Calculated properties

Task: estimate the r2SCAN-D4//ωB97X-D3(BJ) result for the gas-phase dissociative ionization e⁻ + Si(OH)(OEt)3 → Si(OH)(OEt)2 + OEt⁺ (rearranged) + 2 e⁻ (remark: not checked against measurements).
Answer: 0 K thermochemical threshold energy 11.38 eV

Task: estimate the r2SCAN-D4//ωB97X-D3(BJ) result for the gas-phase ion-pair formation e⁻ + GaO(OH) → Ga(OH)⁺ + O⁻ + e⁻ (remark: not checked against measurements).
Answer: 0 K thermochemical threshold energy 11.39 eV

Q: What does ωB97M-V//ωB97X-D3(BJ) give for the gas-phase dissociative ionization e⁻ + Mo(tBu)F5 → Mo(tBu)F4 + F⁺ + 2 e⁻ (remark: not checked against measurements)?
A: The 0 K thermochemical threshold energy is 20.65 eV.

Q: What does r2SCAN-D4//ωB97X-D3(BJ) give for the gas-phase ion-pair formation e⁻ + SeCl(NEtMe) → SeCl⁻ + NEtMe⁺ (rearranged) + e⁻ (remark: not checked against measurements)?
A: The 0 K thermochemical threshold energy is 5.21 eV.

Q: What does r2SCAN-D4//ωB97X-D3(BJ) give for the gas-phase dissociative electron attachment e⁻ + Mo(NtBu)2F2 → Mo(NtBu)2F + F⁻ (remark: not checked against measurements)?
A: The 0 K thermochemical threshold energy is 2.31 eV.

Q: What does CCSD(T)//ωB97X-D3(BJ) give for the gas-phase dissociative ionization e⁻ + PH2(tBu) → PH2 + tBu⁺ + 2 e⁻ (remark: not checked against measurements)?
A: The 0 K thermochemical threshold energy is 9.61 eV.

Task: estimate the ωB97M-V//ωB97X-D3(BJ) result for OF⁻ formation from gaseous HOF by electron-induced ion-pair dissociation with loss of H⁺ (remark: not checked against measurements).
Answer: 0 K thermochemical threshold energy 15.40 eV

Task: estimate the ωB97M-V//ωB97X-D3(BJ) result for the gas-phase ion-pair formation e⁻ + Hf(NEtMe) → Hf⁺ + NEtMe⁻ + e⁻ (remark: not checked against measurements; spin-contaminated; an atom's spin-orbit lowering may be too small).
Answer: 0 K thermochemical threshold energy 9.72 eV

Q: What does CCSD(T)//ωB97X-D3(BJ) give for the gas-phase dipolar dissociation e⁻ + VS → V⁺ + S⁻ + e⁻ (remark: not checked against measurements; some of this molecule's thresholds have a large triples correction)?
A: The 0 K thermochemical threshold energy is 9.18 eV.

Task: estimate the B2GP-PLYP-D3(BJ)//ωB97X-D3(BJ) result for the gas-phase dissociative ionization e⁻ + GaMe2Et → GaMe2 + C2H5⁺ + 2 e⁻ (remark: not checked against measurements).
Answer: 0 K thermochemical threshold energy 11.06 eV

Task: estimate the r2SCAN-D4//ωB97X-D3(BJ) result for the gas-phase ion-pair formation e⁻ + HfI2 → HfI⁺ + I⁻ + e⁻ (remark: not checked against measurements).
Answer: 0 K thermochemical threshold energy 7.60 eV

Q: What does PBE0-D3(BJ)//ωB97X-D3(BJ) give for the gas-phase ion-pair formation e⁻ + Mn(MeCp)(CO)3 → Mn(MeCp)(CO)2⁻ + CO⁺ + e⁻ (remark: not checked against measurements; the double hybrid and the other functionals disagree)?
A: The 0 K thermochemical threshold energy is 14.74 eV.